Calculated properties

Formula  Space group  Case  Functional  Remark  Result
AgScSnO4  I-4  -  GGA-PBEsol  doubtful  directionally averaged hole effective mass (harmonic mean) 4.354 m_0
Sr3Ti2GeO9  P-3m1  -  r²SCAN  doubtful  directionally averaged hole effective mass (harmonic mean) 1.114 m_0
SiGeS2Se2  Imma  -  r²SCAN+D3(BJ)  doubtful  directionally averaged hole effective mass (harmonic mean) 1.099 m_0
HfSn4S6Se4  P3m1  -  r²SCAN+D3(BJ)  -  directionally averaged hole effective mass (harmonic mean) 0.287 m_0
ZnCdI4  P2221  -  r²SCAN  -  directionally averaged hole effective mass (harmonic mean) 0.802 m_0
Al6PAs3Sb2  P-4m2  -  TM  -  directionally averaged hole effective mass (harmonic mean) 0.267 m_0
zinc germanium nitride (ZnGeN2)  R-3m  -  r²SCAN  -  directionally averaged hole effective mass (harmonic mean) 0.627 m_0
KNa4F5  R-3m  -  GGA-PBEsol  doubtful  directionally averaged hole effective mass (harmonic mean) 3.026 m_0
Cd2HgZnTe3S  Pmm2  -  r²SCAN+D3(BJ)+SOC  -  directionally averaged hole effective mass (harmonic mean) 0.129 m_0
Zn4SnGeO8  F-43m  -  GGA-PBEsol  doubtful  directionally averaged hole effective mass (harmonic mean) 2.264 m_0
SbVO4  I41/amd  -  r²SCAN  -  directionally averaged hole effective mass (harmonic mean) 0.466 m_0
Sc3In2GaN6  P3m1  -  rev-vdW-DF2  -  directionally averaged hole effective mass (harmonic mean) 0.679 m_0
Cs2NaLuI6  Fm-3m  -  N12  doubtful  directionally averaged hole effective mass (harmonic mean) 1.065 m_0
Sr5CaO6  C2/m  -  r²SCAN+D3(BJ)-ATM  -  directionally averaged hole effective mass (harmonic mean) 0.896 m_0
VIrPb  F-43m  -  r²SCAN  -  directionally averaged hole effective mass (harmonic mean) 0.867 m_0
Cd4Zn3Se7  R3m  -  GGA-PBEsol  -  directionally averaged hole effective mass (harmonic mean) 0.198 m_0; G_VRH 19.18 GPa; polycrystalline Young's modulus (Hill) 51.64 GPa; elastic stiffness c11 83.98 GPa; elastic stiffness c12 40.82 GPa
ZnCd4S2Te3  R3m  -  r²SCAN  -  directionally averaged hole effective mass (harmonic mean) 0.278 m_0
Fr2BiP2  Fmmm  -  r²SCAN  -  directionally averaged hole effective mass (harmonic mean) 0.670 m_0
Cs3La3Te2S4  P1  -  TM  doubtful  directionally averaged hole effective mass (harmonic mean) 1.409 m_0
K2TeBr4  I4/mmm  -  BEEF-vdW  doubtful  directionally averaged hole effective mass (harmonic mean) 5.590 m_0
Ca3In2As4  C2/m  -  SOGGA11  -  directionally averaged hole effective mass (harmonic mean) 0.305 m_0
In2Ga2Al3P7  R3m  -  GGA-PBEsol  -  directionally averaged hole effective mass (harmonic mean) 0.293 m_0; G_VRH 42.49 GPa; polycrystalline Young's modulus (Hill) 108.1 GPa; elastic stiffness c11 142.3 GPa; elastic stiffness c12 50.17 GPa
In2OTe2  I41md  -  HSE  doubtful  directionally averaged hole effective mass (harmonic mean) 0.280 m_0
Rb2NaRhF6  Fm-3m  on the lattice of K2NaRhF6  LDA  doubtful  directionally averaged hole effective mass (harmonic mean) 5.609 m_0